Calculated properties

* monoclinic Rb<sub>3</sub>HSe<sub>2</sub>O<sub>8</sub> in C2/c: DFT (r2SCAN) 4p-projected electron count per Rb site in the occupied bands 6.0, band center ε_4p − E<sub>VBM</sub> of occupied Rb states -7.94 eV, 1s-projected electron count per H site in the occupied bands 0.4, band center ε_1s − E<sub>VBM</sub> of occupied H states -6.87 eV, 4p-projected electron count per Se site in the occupied bands 1.4, band center ε_4p − E<sub>VBM</sub> of occupied Se states -4.77 eV
* orthorhombic CaRh in Cmcm: DFT (r2SCAN) 4d-projected electron count per Rh site in the occupied bands 8.7, barycentre of the filled part of the Rh 4d band referenced to the Fermi energy -1.93 eV
* monoclinic C<sub>7</sub>H<sub>3</sub>N<sub>4</sub>I in P2<sub>1</sub>: r²SCAN+rVV10 2p-projected electron count per C site in the occupied bands 2.5, band center ε_2p − E<sub>VBM</sub> of occupied C states -5.19 eV, 1s-projected electron count per H site in the occupied bands 0.6, band center ε_1s − E<sub>VBM</sub> of occupied H states -5.99 eV, 2p-projected electron count per N site in the occupied bands 3.0, band center ε_2p − E<sub>VBM</sub> of occupied N states -4.38 eV
* trigonal Ca<sub>2</sub>Pd<sub>4</sub>GeSi in P-3m1: DFT (r2SCAN) 4d-projected electron count per Pd site in the occupied bands 9.4, barycentre of the filled part of the Pd 4d band referenced to the Fermi energy -3.40 eV, 4s-projected electron count per Ge site in the occupied bands 1.5, barycentre of the filled part of the Ge 4s band referenced to the Fermi energy -9.04 eV, 4p-projected electron count per Ge site in the occupied bands 3.1, barycentre of the filled part of the Ge 4p band referenced to the Fermi energy -3.31 eV
* trigonal TlZnInCl<sub>6</sub> in P312: r²SCAN+rVV10 6s-projected electron count per Tl site in the occupied bands 2.0, band center ε_6s − E<sub>VBM</sub> of occupied Tl states -2.77 eV, 6p-projected electron count per Tl site in the occupied bands 0.7, 3d-projected electron count per Zn site in the occupied bands 10, band center ε_3d − E<sub>VBM</sub> of occupied Zn states -5.46 eV, 5s-projected electron count per In site in the occupied bands 0.8
* CsPdTc2O8 in C2/m: DFT (r2SCAN) 5p-projected electron count per Cs site in the occupied bands 6.0, band center ε_5p − E<sub>VBM</sub> of occupied Cs states -8.21 eV, 4d-projected electron count per Pd site in the occupied bands 8.6, band center ε_4d − E<sub>VBM</sub> of occupied Pd states -1.94 eV, 4d-projected electron count per Tc site in the occupied bands 4.3, band center ε_4d − E<sub>VBM</sub> of occupied Tc states -6.86 eV
* monoclinic CsRbAg<sub>2</sub>HfSe<sub>4</sub> in P2: r²SCAN+rVV10 5d-projected electron count per Hf site in the occupied bands 2.9, 4p-projected electron count per Se site in the occupied bands 4.8, band center ε_4p − E<sub>VBM</sub> of occupied Se states -2.12 eV
* pyrochlore Lu<sub>2</sub>V<sub>2</sub>O<sub>7</sub> in Fd-3m: r²SCAN+U 2p-projected electron count per O site in the occupied bands 4.9, band center ε_2p − E<sub>VBM</sub> of occupied O states -3.61 eV
* orthorhombic Tb<sub>5</sub>Pd<sub>2</sub>In<sub>4</sub> in Pbam: DFT (r2SCAN) 5p-projected electron count per In site in the occupied bands 2.3, barycentre of the filled part of the In 5p band referenced to the Fermi energy -2.10 eV
* orthorhombic TaIrAu in Imm2: DFT (r2SCAN) 5d-projected electron count per Ta site in the occupied bands 4.0, barycentre of the filled part of the Ta 5d band referenced to the Fermi energy -3.20 eV, 5d-projected electron count per Ir site in the occupied bands 8.0, barycentre of the filled part of the Ir 5d band referenced to the Fermi energy -3.07 eV, 5d-projected electron count per Au site in the occupied bands 9.5, barycentre of the filled part of the Au 5d band referenced to the Fermi energy -5.52 eV
* cubic HfZrFeCo in F-43m: DFT (r2SCAN) 3d-projected electron count per Co site in the occupied bands 7.8, barycentre of the filled part of the Co 3d band referenced to the Fermi energy -2.23 eV
* Ag2ZrSn in P4/mmm: DFT (r2SCAN) 4d-projected electron count per Ag site in the occupied bands 9.8, barycentre of the filled part of the Ag 4d band referenced to the Fermi energy -4.80 eV, 4d-projected electron count per Zr site in the occupied bands 3.2, barycentre of the filled part of the Zr 4d band referenced to the Fermi energy -1.86 eV, 5s-projected electron count per Sn site in the occupied bands 1.4, barycentre of the filled part of the Sn 5s band referenced to the Fermi energy -7.57 eV
* tetragonal ordered MgIn<sub>0.5</sub>Al<sub>0.5</sub> in P4/mmm: DFT (r2SCAN) 5s-projected electron count per In site in the occupied bands 1.4, barycentre of the filled part of the In 5s band referenced to the Fermi energy -5.55 eV, 5p-projected electron count per In site in the occupied bands 2.8, barycentre of the filled part of the In 5p band referenced to the Fermi energy -3.14 eV, 3p-projected electron count per Al site in the occupied bands 2.8, barycentre of the filled part of the Al 3p band referenced to the Fermi energy -3.00 eV
* tetragonal CsPO<sub>2</sub>N<sub>2</sub>H<sub>4</sub> in P4<sub>3</sub>2<sub>1</sub>2: DFT (r2SCAN) 5p-projected electron count per Cs site in the occupied bands 6.0, band center ε_5p − E<sub>VBM</sub> of occupied Cs states -6.36 eV, 3p-projected electron count per P site in the occupied bands 1.3, band center ε_3p − E<sub>VBM</sub> of occupied P states -5.37 eV, 2p-projected electron count per O site in the occupied bands 5.1, band center ε_2p − E<sub>VBM</sub> of occupied O states -2.08 eV
* tetragonal La<sub>2</sub>RhPd<sub>3</sub>Ga<sub>4</sub> in P-4m2: DFT (r2SCAN) 5d-projected electron count per La site in the occupied bands 2.0, barycentre of the filled part of the La 5d band referenced to the Fermi energy -2.55 eV, 4f-projected electron count per La site in the occupied bands 0.2, barycentre of the filled part of the La 4f band referenced to the Fermi energy -1.86 eV, 4d-projected electron count per Rh site in the occupied bands 8.4, barycentre of the filled part of the Rh 4d band referenced to the Fermi energy -2.54 eV
* monoclinic Ag<sub>2</sub>HgSiTeSe<sub>3</sub> in Cm: r²SCAN+rVV10 4d-projected electron count per Ag site in the occupied bands 9.9, band center ε_4d − E<sub>VBM</sub> of occupied Ag states -3.71 eV, 5d-projected electron count per Hg site in the occupied bands 10, band center ε_5d − E<sub>VBM</sub> of occupied Hg states -7.09 eV, 3p-projected electron count per Si site in the occupied bands 2.3, 5s-projected electron count per Te site in the occupied bands 1.8